Calculated properties

LaLuO3 in P3m1 was studied in r2SCAN (remark: doubtful: it includes the strain energy of another functional's geometry), where its ΔE<sub>f</sub> equals -3.67 eV atom⁻¹.

Within PBE, TaRu<sub>2</sub>Ag in No. 225 is found to have a ΔE<sub>f</sub> of 0.13 eV atom⁻¹.

Within PET-OMat-S (machine-learned potential), MoReS2Te2 in P-6m2 (remark: doubtful: it includes the strain energy of another functional's geometry) is found to have a ΔE<sub>f</sub> of -0.27 eV atom⁻¹.

SiMoN<sub>2</sub> in No. 166 was studied in PBE (remark: doubtful: it includes the strain energy of another functional's geometry), where its ΔE<sub>f</sub> equals -0.42 eV atom⁻¹.